DFT results

## a free-standing (001) film of 8 cation layers cut from polar orthorhombic (Pca21) HfO2, polar axis c, with 2 H2O taken up on each face and 1 × (H⁺ taken off on the positive face and H⁺ added on the negative face) per 26 Å² cell
r2SCAN on r2SCAN+rVV10 geometries results
remark: not checked against measurements; rough, as the bare film leaves this phase
change in total energy per cell when the adsorbate-free film takes up H2O (negative if stabilizing): -5.657 eV

## a free-standing (011) film of 8 cation layers cut from polar orthorhombic (Pca21) ZrO2, polar axis c, with 1 H2O taken up on each face per 38 Å² cell
PBEsol on r2SCAN+rVV10 geometries results
remark: the same calculation in r2SCAN+rVV10 missed its lab check; includes the effect of the field from its faces' net charge; it may have no barrier to the lower form; rough, as the bare film leaves this phase; only metastable
average adsorption energy E_ads per H2O molecule, referenced to the clean slab (negative if favourable): -0.809 eV

## unsupported (011) nanosheet comprising 8 cationic layers of orthorhombic Pca21-Hf0.5Zr0.5O2, polar axis c, Hf and Zr in alternate planes, at -1.5% biaxial strain, with 1 × (OH⁻ added on the positive face and H⁺ added on the negative face) per 36 Å² cell
PBEsol on r2SCAN+rVV10 geometries results
remark: not checked against measurements; rough, as the bare film leaves this phase
formation energy per pair of surface charges from the clean film and H2O (negative when energetically favoured): -0.730 eV